DFT results

| compound | space group | case | theory | remark | result | observed |
|---|---|---|---|---|---|---|
| HgSnS₂ (mercury tin sulfide) | - | atomically thin sheet | GGA-PBE | - | mean in-plane Young's modulus of the sheet 25.19 N/m | - |
| chernovite (AsO₄Y) | - | ε = +1.6% along [100], all other strain components zero | PET-MAD-S 1.6+D3(BJ) (machine-learned potential) | - | energy relative to the unstrained cell 2.470 meV/atom; uniaxial stress, positive in tension 3.687 GPa | - |
| Mo₂S₃Se | - | atomically thin sheet, biaxially strained in plane by -1.2% | HSE06@PBE | - | theoretical smallest direct gap 2.207 eV | - |
| Sr₃ZnO₄ (strontium zinc oxide) | Pm-3m, #221 | - | rigid-ion Morse (force field) | - | shear modulus (Hill average) 46.04 GPa; Young's modulus (Hill average) 116.3 GPa; elastic constant C11 177.1 GPa; elastic constant C12 34.03 GPa; elastic constant C44 34.02 GPa; Poisson's ratio (Hill average) 0.263 | - |
| GeO₂ | I4₁/amd, #141 | - | HSE03 | - | theoretical band gap 3.98 eV | GeO2 (rutile, P42/mnm): band gap 4.68 eV |
| Co₄HfZrSi₄ (cobalt hafnium zirconium silicide) | C2/m, #12 | +1% (100) biaxial strain | GGA-PBE | - | longest distance from Si to its first shell of neighbours 2.338 Å; strain normal to the (100) plane -0.788 % | - |
| Sr₂HfSnO₆ (strontium hafnium tin oxide) | P4/mmm, #123 | at 6 GPa | PET-MAD-S 1.6 (machine-learned potential) | - | volume 13.2 Å³/atom | - |
| MoS₂Te₂W | P-6m2, #187 | -0.5% axial strain in the [0001] direction | PET-OMAD-S+D3(BJ) (machine-learned potential) | - | volume 19.3 Å³/atom | - |
| CHfN₂Zr₂ | P3m1, #156 | at 6 GPa | DFT-LDA | - | density of states at the Fermi level 0.311 states/eV per atom | - |
| CaCuO₂ (calcium copper oxide) | P4/mmm, #123 | - | WC | - | volume 11.6 Å³/atom | - |
| Ru-Ir compound Ru₅Ir | P-6m2, #187 | - | PET-OMat-S (machine-learned potential) | - | energy of formation -0.02 eV/atom | - |
| HfSSe | P3m1 | -0.5% biaxial strain in the (0001) plane | MACE-MPA-0+D3(BJ) (machine-learned potential) | - | volume 22.6 Å³/atom | - |
| In₃GaAl₃P₇ (indium gallium aluminum phosphide) | R3m, #160 | - | PBE+D3 | - | hole mass (harmonic mean over directions) 0.295 m_e | - |
| Pb2ZrGeO6 | Amm2 | -2.4% biaxial strain in the (100) plane | GGA-PBEsol | without LO-TO splitting | top optical phonon 723 cm-1 | - |
| Au3PdSn4 | P2/m | - | PET-OMat-S (machine-learned potential) | - | energy of formation -0.28 eV/atom | - |
| Mg₅PbS₃Se₃ | Cm, #8 | - | LAK | - | theoretical band gap 2.68 eV | - |
| GeSeSnTe | Pmm2, #25 | - | GGA-PBEsol | - | lattice constant a 4.154 Å; lattice constant b 5.924 Å; lattice constant c 4.474 Å; density 6.002 g/cm³; mean distance to the nearest neighbour 2.821 Å | - |
| NaLiFe2P2 | P4mm | +1% biaxial strain in the (001) plane | GGA-PBEsol | - | density of states within about 0.2 eV of the Fermi level 0.435 states/eV per atom; energy relative to the unstrained cell 1.581 meV/atom; mean in-plane stress, positive in tension 1.754 GPa | - |
| MoO₁₂Te₃ | P4/mmm, #123 | - | GGA-PBE | - | volume 15.3 Å³/atom | - |
| AsLi₃O₄ | I4/mmm, #139 | - | HSE | - | theoretical smallest direct gap 3.724 eV | - |
| As₈Ga₇Sb | Pm, #6 | - | GGA-PBEsol | - | density of states within about 0.4 eV of the Fermi level 0.195 states/eV per atom | - |
| CrAl₃O₆ (chromium aluminum oxide) | R3, #146 | at 6 GPa | SCAN | doubtful: the k-points may have missed a band edge, or a crossing of bands | mean electron mass 2.67 m_e | - |
| Ta₂Nb₂MoC₅ (tantalum niobium molybdenum carbide) | R-3m, #166 | +1% (0001) biaxial strain | GGA-PBE | - | lattice constant a 3.183 Å; lattice constant c 38.32 Å; density 10.43 g/cm³; mean distance to the nearest neighbour 2.233 Å; shortest distance from Mo to its first shell of neighbours 2.213 Å; longest distance from Mo to its first shell of neighbours 2.213 Å | - |
| As₂GaIn₃Sb₂ | P-4m2, #115 | +1.5% (001) biaxial strain, out-of-plane dimension fixed | GGA-PBE | - | mean distance to the nearest neighbour 2.728 Å; shortest distance from As to its first shell of neighbours 2.726 Å; longest distance from As to its first shell of neighbours 2.726 Å | - |